Calculated properties

crystal; symmetry; case; functional; remark; result
amorphous Ga-Zn oxide (Ga:Zn = 1:5); -; "O atom (bonded to 2 Ga and 1 Zn; 2.95 Å from the defect) at interstitial H (charge -1; as H on metal; nearest metals Zn at 1.5 Å, Zn at 2.0 Å, Zn at 2.7 Å, Zn at 2.8 Å and Zn at 3.0 Å)"; r2SCAN; "such values missed their lab check; a learned potential made the glass; usually not the lowest form at this charge"; "quadrupole coupling C_Q of ¹⁷O 5.21 MHz; field-gradient asymmetry η 0.66"
(2,4-dimethylpentadienyl)(ethylcyclopentadienyl)ruthenium adsorbed on bare RuAl(110); -; intact molecule, surface coverage 1.00 nm^-2; r2SCAN+rVV10; partly dissociated, with a bond stretched by over 18%; "net Bader charge on the adsorbate -1.19 e; work function change on adsorption -1.67 eV"
MoSi2; I4/mmm, #139; one B atom captured by the Mo monovacancy, B adjacent to 4 Si and 3 Mo, including the cost of creating the vacancy, alpha-rhombohedral boron as B source, elemental reservoir for the removed Mo; RPBE on rescaled r2SCAN geometries; "not checked against measurements; vacancy energies converge slowly with the cell's size in this crystal"; solution energy (without zero-point energy) 5.02 eV
GaN; -; Mg–Be complex (Mg_Ga–Be_i), q = +1; r2SCAN; such values missed their lab check; "initial-state N 1s binding-energy shift from the perfect crystal (mean over 2 atoms 1.5 Å from the defect's centre) 0.56 eV; initial-state N 1s binding-energy shift from the perfect crystal (one atom 2.6 Å from the defect's centre) -0.43 eV; initial-state N 1s binding-energy shift from the perfect crystal (one atom 2.7 Å from the defect's centre) 1.03 eV; initial-state N 1s binding-energy shift from the perfect crystal (one atom 2.8 Å from the defect's centre) -0.52 eV; initial-state N 1s binding-energy shift from the perfect crystal (one atom 3.0 Å from the defect's centre) 0.42 eV"
gas-phase dissociative electron attachment e⁻ + Ti(vinyl)(NMe2)3 → Ti(vinyl)(NMe2)2⁻ (rearranged) + NMe2; -; -; PBE0-D3(BJ)//ωB97X-D3(BJ); not checked against measurements; thermochemical threshold energy at 0 K 2.98 eV
tetragonal TiSrO3; I4/mcm, #140; Hg at the Ti position (Hg_Ti), charge -2, atom: Sr with 12 O at 2.59 to 3.02 Å, 3.3 Å from the defect; r2SCAN; -; "Bader charge of Sr (ground state) 1.62 e; change in the Bader charge of Sr (from the perfect crystal) -0.01 e"
monoclinic HfO2; P21/c; In on Hf's site next to Si on Hf's site, charge -1; r2SCAN; such values missed their lab check; initial-state O 1s binding-energy shift from the perfect crystal (one atom 4.3 Å from the defect's centre) -0.80 eV
pristine TiN(100); -; ordered monolayer of the thiol C12H23F3S (R-SH → RS* + ½ H2, R = 12,12,12-trifluorododecyl), Γ = 3.2 molecules nm⁻², 2/cell; r2SCAN+rVV10 on rev-vdW-DF2 geometries; not checked against measurements; "reaction energy per molecule (from the uncoated surface and the gas, negative if favourable) -2.31 eV; work function of the uncoated surface 2.79 eV"
non-crystalline ZrO2; -; one triplet O2 molecule, at one cell's bottleneck, in a ring of 5 Zr and 5 O atoms, centred 1.09 Å from the nearest atom of the undisturbed glass, closest contact O to O 2.15 Å; transition-state theory on r2SCAN+rVV10; "not checked against measurements; a learned potential made the glass; bonds of the glass change; the search can miss sites where the gas takes an electron or reacts; for the intact gas, which may also react with the glass; the gas is partly an ion, which semilocal DFT favours; some of the gas's spin passes to the glass; one of the path's saddles is unconfirmed, so the barrier may be too low; a lower path may be missing; uncertain by an order of magnitude or more; a real film may be far more permeable"; "log10 of the permeability in mol/(m s Pa) (that cell's, dilute gas, 25 °C) -102.4; log10 of the permeability in mol/(m s Pa) (that cell's, dilute gas, 200 °C) -70.4; log10 of the permeability in mol/(m s Pa) (that cell's, dilute gas, 400 °C) -54.2"
ZnSe; F-43m, #216; substitutional Cu on the Zn site at the Zn-core 30° Shockley partial, Burgers vector 1/6⟨112⟩, line along ⟨110⟩, glide plane (111), core structure: glide set, unreconstructed, one defect per 16.0 Å of line; dielectric-dependent r2SCAN hybrid on r2SCAN geometries; "the same calculation in r2SCAN missed its lab check in Si; includes the potential of a charged line, which depends on the cell"; binding energy to the dislocation (positive if they attract, charge -1) 0.92 eV
bare Ge(100) p(2×2) surface with tilted dimers; -; Ru atom (bonded to 7 C, and to 3 Ge of the surface) of intact adsorbed Ru(EtCp)2, adsorbate coverage of 0.78 per nm²; PBEsol ΔSCF on r2SCAN+rVV10 geometries; "not checked against measurements; partly dissociated, with a bond stretched by over 18%; less sure for a transition metal in a compound"; core-level Ru 3d5/2 binding-energy shift (relative to Ru bonded to 10 C in gaseous Ru(EtCp)2) -0.41 eV
Ni(111) surface reaction step Al(CH3)2(s) + NiCl2(s) → Al(CH3)2Cl(s) + NiCl(s), with (s) denoting an adsorbed surface species; -; -; harmonic transition-state theory on r2SCAN+rVV10//rev-vdW-DF2; "the same calculation in rev-vdW-DF2 missed its lab check on barriers; only an estimate, as no saddle converged"; "log10 of the forward rate constant in s⁻¹ (200 °C, per site at unit coverages) 9.2; log10 of the forward rate constant in s⁻¹ (300 °C, per site at unit coverages) 9.8; log10 of the forward rate constant in s⁻¹ (400 °C, per site at unit coverages) 10.1"
amorphous In-Ga-Zn-O (In:Ga:Zn = 3:2:1); -; "O atom (bonded to 3 In and 1 Ga; 3.08 Å from the defect) at an O vacancy (charge 0; the missing O was bonded to 3 In and 1 Ga; nearest metals Ga at 1.6 Å, In at 2.0 Å, In at 2.6 Å, In at 2.6 Å and In at 3.6 Å)"; r2SCAN; "such values missed their lab check; a learned potential made the glass"; "quadrupole coupling C_Q of ¹⁷O -2.28 MHz; field-gradient asymmetry η 0.71"
isolated In adatom at the A step of stepped Pt(111) (square microfacet); -; -; PBEsol; the same calculation in r2SCAN+rVV10 missed its lab check on metal adatoms; adsorption energy at the step's foot, from the free atom (negative if bound) -4.817 eV
interstitial O near the SiO2/4H-SiC interfaces on both polar faces (model 3); -; 5.6 Å into the 4H-SiC from interface 1, the Si face, (0001), of 4H-SiC against SiO2, bonded to 1 C + 2 Si at charge +2, bonded to 4 Si at charge -2, Fermi level at the VBM of 4H-SiC, against O2 molecules; HSE06; "one site in one model; its depth differs with its charge; not checked against measurements"; "formation energy (charge +2) 0.91 eV; formation energy (charge +1) 0.66 eV; formation energy (charge -2) 6.30 eV"
C; Fd-3m, #227; Mg–Mg complex (Mg_C–Mg_C), charge -2, atom: C with 3 C at 1.48 to 1.59 Å and 2 Mg at 1.82 to 2.28 Å, 1.8 Å from the defect; PBEsol ΔSCF on r2SCAN geometries; "such values missed their lab check; one k-point can split like atoms by about 0.3 eV"; core-level C 1s binding-energy shift (relative to the perfect crystal) -3.62 eV